First-principles data

cubic Co2FeAl(110) on orthorhombic LaGaO3(100) was studied in r²SCAN+rVV10 (remark: this method failed a lab check: work of separation), where its ideal work of separation equals 1.58 J/m².

orthorhombic SrCaSn(100) on cubic MgSe(100) was studied in r²SCAN+rVV10, where its ideal work of separation equals 0.440 J/m², its minimum interfacial distance equals 2.88 Å and its interface dipole potential step ΔV equals -0.592 eV.